Computed values

compound	space group	system	functional	remark	result
BaSrTi2O6	P4/mmm	+1.6% uniaxial strain along [001], other dimensions held	AM05	-	energy relative to the unstrained cell 3.042 meV/atom; uniaxial stress, positive in tension 4.907 GPa
LaIn3	Pm-3m	-	DFT-PBE	-	density of states within about 0.2 eV of the Fermi level 0.526 states/eV per atom; shear modulus (Hill average) 26.50 GPa; Young's modulus (Hill average) 67.25 GPa; elastic constant C11 80.66 GPa; elastic constant C12 32.32 GPa; elastic constant C44 28.18 GPa
mercury gallium telluride (HgGaTe₂)	R3̄m	-	DFT-r2SCAN	doubtful	density of states within about 0.2 eV of the Fermi level 0.198 states/eV per atom
cobalt nickel boride (CoNi₂B₃)	Amm2	under biaxial strain of +2% in the (001) plane	DFT-PBE	-	longest distance from Co to its first shell of neighbours 2.202 Å; strain normal to the (001) plane -1.449 %